First-principles data

compound & space group & case & functional & result \\
\hline
L12 Pt$_{3}$Ag & No. 221 & uniaxial ε_[001] = +1.6%, ε$_{⊥}$ = 0 & DFT (LDA) & lowest optical phonon at the zone centre (negative if imaginary) 120.8 cm⁻¹ \\
orthorhombic Ca$_{2}$Rh$_{2}$Zn intermetallic & No. 71 & - & DFT-PBEsol & bulk modulus 83 GPa \\